First-principles data

Within r2SCAN, Cr3Si-type Nb₃Pt(321) is found to have a work function φ of 3.93 eV.

Within OFR2, the Mg-Ga-Sn compound Mg₆GaSn₂ [#71] is found to have a computed electronic band gap of 0.00 eV.

the Sc-Mg compound Sc₄Mg [#12] was studied in r2SCAN+rVV10 (remark: the magnetic order is undecided), where its net spin moment equals 0.00 μ_B/atom.

The (112̄0) face of Au-Cd compound Au₂Cd₃ [#166] was studied in r2SCAN, where its work function φ equals 4.48 eV.

Within r2SCAN, a neutral missing oxygen atom (VO) in thenardite-type cadmium orthosilicate is found to have a change in net magnetic moment per vacancy of 0.00 μB.

Within r2SCAN, Ti₈ON₇ [#225] is found to have a heat of formation of -2.05 eV per atom.

The (001) face of zirconium copper silicide ZrCu₂Si₂ [#139] (slab: large) was studied in r2SCAN, where its ΔE_Cl* (r2SCAN) equals -1.73 eV, its OH adsorption energy (r2SCAN) equals -0.49 eV and its E_ads(Cl) − E_ads(OH) (r²SCAN) equals -1.24 eV.

GaAl₇Si₁₆O₄₀(O₂)₄ [#1] was studied in r2SCAN+rVV10, where its shear elastic modulus equals 40 GPa and its Young's modulus equals 97 GPa.

The (10-10) surface of Sc6NiTe2 [P-62m] was studied in r2SCAN, where its γ_surf equals 0.83 J/m2.

Within r2SCAN, the barium tantalum oxide Ba₂Ta₂O₇ [#63] is found to have a crystal density of 7.64 g/cc, a ΔE vs. competing phases of 14 meV per atom and a cohesive energy (E_coh) of 6.89 eV per atom.

Within r2SCAN, MAX-phase V₂GaC is found to have an elongation of the crystal's equilibrium form of 1.25, a flatness of the Wulff construction of 1, a percentage area of the main crystallographic form in the equilibrium habit of 48 %, an average surface energy of the equilibrium crystal shape of 2.309 J/m2, a formation energy of a 5-nanometer particle of -0.365 eV per atom and a sphericity of the Wulff shape of 0.92.

Within r2SCAN, Cs₈Cd₇In₈ReF₄₈ [#8] (remark: the magnetic order is undecided) is found to have a net spin moment of 0.03 μ_B/atom.

Within HSE06, the bismuth scandium sulfide BiScS₂ [#11] is found to have a computed electronic band gap of 0.00 eV.

the Sc-Pd compound Sc₂Pd [#227] was studied in r2SCAN, where its net spin moment equals 0.00 μ_B/atom.

NaBa₁₆Ag₇Sc₈O₃₂ [#139] was studied in HSE06, where its computed band gap with SOC equals 3.07 eV.

Within r2SCAN, the Ir-Ga compound Ir₂Ga₅ [#15] is found to have a net spin moment of 0.00 μ_B/atom.